DFT results

## F₄₈In₈P₇Tc (P1, no. 1)
HSE06 hybrid DFT results
calculated band gap: 2.00 eV

## YBiTe3 (R3m)
r2SCAN meta-GGA results
clamped-ion permittivity ε_∞ computed with the r2SCAN functional: 12.95

## ordered Zr₀.₅Ti₀.₅N(101̄4) surface (R3̄m, no. 166)
r2SCAN meta-GGA results
workfunction: 2.36 eV

## Si2ON2 (Cmc21)
a fit to the RPA's screening (on r2SCAN's bands) results
screening parameter μ: 1.39 Å⁻¹

## NiO₅Ti₂ (Cmcm, no. 63)
r2SCAN meta-GGA results
maximum on-site magnetic moment: 1.61 Bohr magnetons
saturation magnetisation μ_0M_s: 0.00 T
FM stabilisation energy against the most favourable competing order: -4 meV per magnetic atom

## In₂IrSr(041) surface (Cmcm, no. 63)
r2SCAN meta-GGA results
surface energy γ: 0.88 J/m2

## Li₃₂O₆₄RuTa₃₁ (Amm2, no. 38)
r2SCAN meta-GGA results
ΔE_f: -2.55 eV atom⁻¹

## Mg2CdZnSe4 (I-42m)
r2SCAN+U, scaled to measurement results
r2SCAN+U-derived photon energy of Mn(II) emission: 2.27 eV

## GdHg (Pm3̄m, no. 221)
r2SCAN meta-GGA results
modulus of rigidity: 25 GPa
Young's modulus: 67 GPa

## NiAs-type PtBi (P63/mmc), (10-10) surface
r2SCAN meta-GGA results
surface energy γ: 0.64 J/m2

## Tb2Ir2Sn (C2/c), (11-1) surface
r2SCAN meta-GGA results
surface energy γ: 1.25 J/m2

## CInZr₃ (Pm3̄m, no. 221)
r2SCAN meta-GGA results
density ρ: 6.98 g cm⁻³
cohesion energy: 6.06 eV atom⁻¹
N(E_F): 0.453 per eV per atom

## Ba₄CCaCu₂O₉(010) surface (Amm2, no. 38)
r2SCAN+U+rVV10 results
valence band maximum below the vacuum level: 2.75 eV

## sulvanite-type Cu3NbTe4 (P-43m)
HSE06 hybrid DFT results
calculated smallest direct gap: 2.08 eV
calculated energy gap including spin-orbit interaction: 1.53 eV
density ρ: 6.04 g cm⁻³
decomposition energy (negative if stable): -90 meV/atom

## GaLa₃O₆ (Cmc2₁, no. 36)
the study of doping limits (r2SCAN, against HSE06's band edges) results
CBM energy minus n-type Fermi-level pinning energy: 0.98 eV
VBM-referenced Fermi energy at the hole-doping limit: 1.09 eV
min(n-type doping limit below CBM, p-type doping limit above VBM): 0.98 eV

## Fe4CoAl2 (R-3m)
r2SCAN meta-GGA results
maximum on-site magnetic moment: 2.80 Bohr magnetons
saturation magnetisation μ_0M_s: 1.54 T
magnitude of the spin polarisation P at the Fermi energy: 50 %
FM stabilisation energy against the most favourable competing order: 8 meV per magnetic atom